Computed values

GGA-PBE run on BaSrPbSnO₆ [P3m1] finished: lowest optical phonon at the zone centre (negative if imaginary) = -127.9 cm⁻¹
PET-OMAD-S+D3(BJ) (machine-learned potential) run on barium boride [Pm-3m] finished: lowest optical phonon at the zone centre (negative if imaginary) = 240.8 cm⁻¹
PET-OMAD-S (machine-learned potential) run on ordered Ge₁.₅Si₁.₅N₄ [P-6] finished: lowest optical phonon at the zone centre (negative if imaginary) = 86.02 cm⁻¹
PET-OMat-S (machine-learned potential) run on ordered GaTe₀.₅Se₀.₅, ultrathin sheet finished: lowest optical phonon at the zone centre (negative if imaginary) = 46.38 cm⁻¹